Boltzmann equation in r²SCAN+U gives Al<sub>2</sub>MnO<sub>4</sub> spinel (remark: without scattering by spins) a κ<sub>lat</sub> anisotropy ratio (max/min) at 300 K from BTE calculations using r2SCAN with a Hubbard U correction of 1.00, a κ<sub>lat</sub> along the lowest-conductivity axis (T = 300 K, BTE, r²SCAN+U) of 18.74 W/(m·K) and a Tr(κ<sub>ph</sub>)/3 at 300 K from the phonon Boltzmann equation at the r2SCAN+U level of 18.74 W/(m·K).
Boltzmann equation in r²SCAN+U predicts that Li2VF6 (P42/mnm) (remark: without scattering by spins) has a κ<sub>lat</sub> anisotropy ratio (max/min) at 300 K from BTE calculations using r2SCAN with a Hubbard U correction of 1.22, a κ<sub>lat</sub> along the lowest-conductivity axis (T = 300 K, BTE, r²SCAN+U) of 2.41 W/(m·K) and an average lattice thermal conductivity at 300 K (r2SCAN+U) of 2.80 W/(m·K).
Boltzmann equation in r²SCAN+U predicts that gamma-WFe<sub>2</sub>O<sub>6</sub> (remark: without scattering by spins) has a κ<sub>lat</sub> anisotropy ratio (max/min) at 300 K from BTE calculations using r2SCAN with a Hubbard U correction of 1.77, a κ<sub>lat</sub> along the lowest-conductivity axis (T = 300 K, BTE, r²SCAN+U) of 3.51 W/(m·K) and an average lattice thermal conductivity at 300 K (r2SCAN+U) of 4.90 W/(m·K).
Boltzmann equation in r²SCAN+U predicts that perovskite CrSmO<sub>3</sub> (remark: without scattering by spins) has a κ<sub>lat</sub> anisotropy ratio (max/min) at 300 K from BTE calculations using r2SCAN with a Hubbard U correction of 1.13, a κ<sub>lat</sub> along the lowest-conductivity axis (T = 300 K, BTE, r²SCAN+U) of 8.63 W/(m·K) and an average lattice thermal conductivity at 300 K (r2SCAN+U) of 9.39 W/(m·K).